HSE06 hybrid DFT gives Lu₂O₂Te [#164] (remark: without LO-TO splitting) a highest Γ-point phonon frequency of 479 cm-1.
mBJ predicts that BiCa₂SbO₆ [#148] has a harmonic average of the effective mass of holes over crystal directions of 1.681 m_e.
DFT-LDA gives ordered SrS₀.₅Se₀.₅ [#160] a calculated electronic band gap of 2.4 eV.
DFT (PBEsol) predicts that Ti2PdAl8 [P4/mmm] has an E_f of -0.4 eV/atom.
r²SCAN+D3(BJ) predicts that As4Se3Te3 [Cm] (-2% biaxial strain in the (100) plane) has a calculated min. direct gap of 0.617 eV.
SCAN+rVV10 predicts that wolframite-type WNiO₄ ((010) biaxial strain, ε∥ = +1.5%, ε⊥ = 0) (remark: not the ground state) has a net magnetization of 0.3 μB/atom.
r2SCAN meta-GGA gives MgLa2SiO6 [I4/m] (+2.4% biaxial strain in the (001) plane, other dimensions held) a calculated min. direct gap of 4.207 eV.
PET-OMAD-S+D3(BJ) (machine-learned potential) predicts that Si2Se3S [C2] (remark: doubtful: it relaxed to a cell whose proportions differ from the given one's by over 8%) has a volume per atom of 22 Å³ per atom.
HSE06 hybrid DFT gives Hg₄PbSe₂Te₃ [#119] a volume per atom of 35 Å³ per atom.
WC predicts that rock-salt LiF ((110) biaxial strain, ε∥ = +1.6%, ε⊥ = 0) has a calculated electronic band gap of 8.8 eV. Experiment gives unstrained LiF (Fm-3m) a band gap of 13.6 eV (direct, at zone centre).
r²SCAN+SOC predicts that Sn₂Pb₂SSe₃ [#25] (-1.5% uniaxial strain parallel to [010]) has a calculated electronic band gap of 0.0 eV.
r2SCAN meta-GGA gives Ca3TaN3 [Cmcm] (remark: without LO-TO splitting) a highest Γ-point phonon frequency of 803 cm-1.
r2SCAN meta-GGA predicts that Sr2Ag [I4/mcm] (remark: without LO-TO splitting) has a highest Γ-point phonon frequency of 118 cm-1.
DFT-LDA predicts that InSnNi [#74] (remark: doubtful: it includes the strain energy of another functional's geometry) has an E_f of 0.0 eV/atom.
r2SCAN meta-GGA gives PdRh₂Si₂ [#127] an electronic density of states near the Fermi level (within about 0.2 eV) of 0.373 states/eV per atom.
vdW-DF2 predicts that Rh₃P₃I₅Cl [#157] has a volume per atom of 28 Å³ per atom.
DFT (PBEsol) gives AlZnIr₂ [#123] a lowest zone-center optical phonon frequency (negative if imaginary) of 111.4 cm-1.
DFT (PBEsol) predicts that PdV₂SrO₈ [#147] (remark: without LO-TO splitting) has a highest Γ-point phonon frequency of 943 cm-1.
r2SCAN meta-GGA gives HgNi₂FeN [#123] (at the lattice parameters of FeNi₂ZnN) (remark: without LO-TO splitting) a highest Γ-point phonon frequency of 696 cm-1.
DFT (PBEsol) gives WAl₂O₆ [#162] an elastic modulus C13 of 167.9 GPa, an elastic modulus C33 of 431.5 GPa, an elastic modulus C44 of 218.3 GPa, an isotropic Poisson ratio (VRH) of 0.226, an aggregate compressional wave velocity VP of 8.584 km/s and a transverse elastic wave velocity in the polycrystal of 5.110 km/s.
HSEsol predicts that fcc Ir (biaxially strained by -1.6% in the (111) plane) has a calculated electronic band gap of 0.0 eV. Experimentally, unstrained Ir (fcc, Fm-3m) has a band gap of 0 eV (a metal, no gap).
MS-PBEl predicts that Cd₃Ca₂Se₄Te [#8] (+0.75% uniaxial strain parallel to [100]) has a calculated electronic band gap of 0.8 eV.
r2SCAN meta-GGA gives PtLaSi [#109] (biaxially strained by -1.5% in the (001) plane) (remark: doubtful) an E(ε) − E(0) of 5.026 meV per atom.
r2SCAN meta-GGA predicts that Ca4N2HCl [R-3m] has an effective mass of electrons of 0.81 m_e.
r2SCAN meta-GGA gives PbSi₃CGe₃ [#38] (remark: without LO-TO splitting) a highest Γ-point phonon frequency of 610 cm-1.
HSE06 hybrid DFT gives SrBaAsSbO₆ [#8] an E_f of -2.0 eV/atom.
r2SCAN meta-GGA gives V₂ZrHf₃N₆ [#187] (at the lattice parameters of Hf₃ZrNb₂N₆) an electronic density of states near the Fermi level (within about 0.4 eV) of 0.527 states/eV per atom.
HSE06 hybrid DFT gives La2AuCu [P4/mmm] (remark: without LO-TO splitting) a highest Γ-point phonon frequency of 113 cm-1.
DFT (PBEsol) gives BiMgBaH [#129] an elastic modulus C13 of 23.03 GPa, an elastic modulus C33 of 34.74 GPa, an elastic modulus C44 of 30.88 GPa, an isotropic Poisson ratio (VRH) of 0.213, an aggregate compressional wave velocity VP of 3.254 km/s and a transverse elastic wave velocity in the polycrystal of 1.964 km/s.
DFT (PBEsol) predicts that Hf₄ScN₄ [#87] has a compression modulus of 223 GPa.
GFN1-xTB (tight binding) predicts that zinc-blende BP [#216] ([110] axis strained by +2%, remaining dimensions unchanged) has an E(ε) − E(0) of 5.143 meV per atom and an axial stress under uniaxial loading (tensile positive) of 6.733 GPa.
r2SCAN meta-GGA gives Mg4Zn4S7Se [P3m1] an effective mass of electrons of 0.22 m_e.